{"formula": "elementary step CHCHC* → CCHC* + H* on N-covered Rh(111) with 4.0 preadsorbed N atoms per nm²", "case": "A = 1.01 nm²", "xc": "r2SCAN+rVV10//rev-vdW-DF2", "remark": "the same calculation in rev-vdW-DF2 missed its lab check on clean surfaces' barriers; the layer rearranges into a higher form than its reference, and a lower one may exist; the slab's lower magnetic state isn't used", "activation energy from the adsorbed reactant [eV]": 0.92, "transition-state energy relative to the separately adsorbed products [eV]": 0.40, "transition-state destabilisation relative to the clean surface, both energies referenced to the gas (positive = less stable) [eV]": 0.59}